At the PBEsol (partly with r2SCAN force constants) + T-matrix and Boltzmann transport level, Li replacing Si (Li(Si)) in 3C-SiC (#216) (q = -1, 2 unpaired spins, without phonon-carrier scattering) (remark: the same calculation in r2SCAN missed its lab check on dopants that give free carriers; the defect's scattering is probably a little low; leaves out scattering by the defect's spin or reorientation; may not be converged in the phonon mesh; rough, as its electronic state depends on the k-points; sensitive to a small gap between the defect's levels) shows a κ_lat(300 K) at a defect concentration of 1×10¹⁷ cm⁻³ of 482 W m⁻¹ K⁻¹, a κ_lat(300 K) at a defect concentration of 1×10¹⁸ cm⁻³ of 472 W m⁻¹ K⁻¹, a κ_ph (T = 300 K, n_def = 1 × 10¹⁹ cm⁻³) of 402 W m⁻¹ K⁻¹, a lattice contribution to the thermal conductivity at 300 K with 1 × 10²⁰ defects per cm³ of 218 W m⁻¹ K⁻¹ and a lattice thermal conductivity at 300 K for a defect concentration of 1 × 10²¹ cm⁻³ of 83.5 W m⁻¹ K⁻¹. At the r2SCAN + T-matrix and Boltzmann transport level, Pb on Ga's site in beta-Ga2O3 (C2/m) (octahedral Ga site, charge +1, no free-carrier scattering, 1e20 defects/cm³, averaged over directions) (remark: this method missed its lab check on dopants that give free carriers; the defect's scattering is probably a little low) shows a κ_lat at 300 K with the defect modeled as a pure force-constant perturbation of 17.1 W m⁻¹ K⁻¹. At the HSE06 (partly with r2SCAN force constants) + T-matrix and Boltzmann transport level, Na replacing B (Na(B)) in cubic BAs (1×10²⁰ cm⁻³ defects in the -2 charge state, Na displaced on relaxation into an interstitial–vacancy-like pair, without phonon–carrier scattering) (remark: the same calculation in r2SCAN missed its lab check on dopants that give free carriers; from a small supercell, whose images affect the defect strongly; rough, as a distortion around the defect is nearly unstable) shows a κ_ph at 300 K for a 20 nm phonon-boundary scattering length of 15.4 W m⁻¹ K⁻¹, a κ_ph at 300 K for a 100 nm phonon-boundary scattering length of 31.5 W m⁻¹ K⁻¹ and a κ_ph at 300 K for a 1000 nm phonon-boundary scattering length of 48.4 W m⁻¹ K⁻¹. According to PBEsol (partly with r2SCAN force constants) + T-matrix and Boltzmann transport, Zr on Al's site in wurtzite AlN (P63mc) (charge -1, 2 unpaired electrons, no free-carrier scattering, 1e20 defects/cm³) (remark: the same calculation in r2SCAN missed its lab check on dopants that give free carriers; the defect's scattering is probably a little low; leaves out scattering by the defect's spin or reorientation; from a small supercell, whose images affect the defect strongly) has a κ_L (⊥ c, 300 K) of 104 W m⁻¹ K⁻¹ and a lattice thermal conductivity along the c axis at 300 K of 105 W m⁻¹ K⁻¹. According to r2SCAN + T-matrix and Boltzmann transport, Zn replacing In (Zn(In)) in c-In2O3 (In(C2) site, +3 charge state, 2 unpaired electrons, without free-carrier scattering) (remark: this method missed its lab check on dopants that give free carriers; the defect's scattering is probably a little low; leaves out scattering by the defect's spin or reorientation; rough, as an atom is too loosely held to be harmonic; sensitive to a small gap between the defect's levels) has a κ_lat(300 K) at a defect concentration of 1×10¹⁷ cm⁻³ of 13.4 W m⁻¹ K⁻¹, a κ_lat(300 K) at a defect concentration of 1×10¹⁸ cm⁻³ of 13.1 W m⁻¹ K⁻¹, a κ_ph (T = 300 K, n_def = 1 × 10¹⁹ cm⁻³) of 11.9 W m⁻¹ K⁻¹ and a lattice contribution to the thermal conductivity at 300 K with 1 × 10²⁰ defects per cm³ of 8.08 W m⁻¹ K⁻¹. At the HSE06 (partly with r2SCAN force constants) + T-matrix and Boltzmann transport level, interstitial Zn in wurtzite GaN (P63mc) (neutral, 1e20 defects/cm³, averaged over directions) (remark: the same calculation in r2SCAN missed its lab check) shows a κ_ph at 300 K for a 20 nm phonon-boundary scattering length of 14.4 W m⁻¹ K⁻¹, a κ_ph at 300 K for a 100 nm phonon-boundary scattering length of 28.5 W m⁻¹ K⁻¹ and a κ_ph at 300 K for a 1000 nm phonon-boundary scattering length of 52.4 W m⁻¹ K⁻¹. According to r2SCAN + T-matrix and Boltzmann transport, Fe on Zn's site in ZnTe (F-43m) (neutral, 4 unpaired electrons) (remark: this method missed its lab check; leaves out scattering by the defect's spin or reorientation) has a κ_lat(300 K) at a defect concentration of 1×10¹⁷ cm⁻³ of 18.1 W m⁻¹ K⁻¹, a κ_lat(300 K) at a defect concentration of 1×10¹⁸ cm⁻³ of 18.1 W m⁻¹ K⁻¹, a κ_ph (T = 300 K, n_def = 1 × 10¹⁹ cm⁻³) of 18.0 W m⁻¹ K⁻¹, a lattice contribution to the thermal conductivity at 300 K with 1 × 10²⁰ defects per cm³ of 17.0 W m⁻¹ K⁻¹ and a lattice thermal conductivity at 300 K for a defect concentration of 1 × 10²¹ cm⁻³ of 12.2 W m⁻¹ K⁻¹. According to r2SCAN + T-matrix and Boltzmann transport, S on Sb's site in zinc-blende GaSb (F-43m) (charge +1, no free-carrier scattering, 1e20 defects/cm³) (remark: this method missed its lab check on dopants that give free carriers; the defect's scattering is probably a little low) has a κ_lat at 300 K with the defect modeled as a pure force-constant perturbation of 29.2 W m⁻¹ K⁻¹.